Computed values

[PBE] ZrSi5N8 [I-4], neutral nitrogen vacancy (V_{N}) (next to 3 Si), calculated in a cell of 28 atoms: total spin moment m_s of the cell = 1 Bohr magnetons, largest single-site spin moment (m_max) = 0.076 Bohr magnetons
[PBE] Ga2AlPAs2 [P3m1], (11-20) surface, film thickness 7.9 Å (remark: doubtful: it includes the strain energy of another functional's geometry): surface formation energy = 0.6 J/m2